DFT results

We ran HSE06 on CuSbAs2 (space group I-42d) and found that its calculated E_gap is 0.00 eV.